Computed values

Calculations on a Ga atom (bonded to 3 C, and to O of the surface) of intact adsorbed GaMe3 on amorphous Al2O3 with 7.2 OH per nm² (coverage 0.90 per nm²) with HSE06 ΔSCF on r²SCAN+rVV10 geometries (remark: its lab check passed, but had no case like this; one small patch, and a learned potential made the glass; the surface is metastable, as it has a lower form; its calibration, in a metal, may not carry over; a bond of the surface opens) yield a binding energy E$_b$ of the gallium 2p3/2 level with respect to the vacuum level of the surface without adsorbates (calibrated to one measured line) of 1120.95 eV. Calculations on a surface Ga atom (bonded to 3 O, and to Cl of the adsorbate; 1.1 Å below the adsorbate-free surface's top heavy atom) beside reacted Si2Cl6 (split into Cl5Si2 (on O and Zn) and Cl (on Ga)) on bare amorphous InGaZnO4 (coverage 0.86 per nm²) with HSE06 ΔSCF on r²SCAN+rVV10 geometries (remark: its lab check passed, but had no case like this; one small patch, and a learned potential made the glass; its calibration, in a metal, may not carry over; other products may be lower) yield a binding energy E$_b$ of the gallium 2p3/2 level with respect to the vacuum level of the surface without adsorbates (calibrated to one measured line) of 1123.86 eV. With HSE06 ΔSCF on r²SCAN+rVV10 geometries, we obtain for a Ga atom (in C2H6Ga; bonded to 2 C, and to O of the surface) of reacted GaMe3 (split into C2H6Ga (on O) and CH3 (on Si)) on dried amorphous SiO2, with strained, exposed Si and 1.4 free OH per nm² (coverage 0.69 per nm²) (remark: its lab check passed, but had no case like this; one small patch, and a learned potential made the glass; the surface is metastable, as it has a lower form; its calibration, in a metal, may not carry over; other products may be lower) a binding energy E$_b$ of the gallium 2p3/2 level with respect to the vacuum level of the surface without adsorbates (calibrated to one measured line) of 1123.71 eV. With HSE06 ΔSCF on r²SCAN+rVV10 geometries, we obtain for a surface Ga atom (bonded to 3 As, and to N of the adsorbate; 0.4 Å below the adsorbate-free surface's top heavy atom) beside intact adsorbed pyridine on bare, unpassivated (110) GaAs (at a coverage of 0.74/nm²) (remark: its lab check passed, but had no case like this; its calibration, in a metal, may not carry over) a binding energy E$_b$ of the gallium 2p3/2 level with respect to the vacuum level of the surface without adsorbates (calibrated to one measured line) of 1121.93 eV.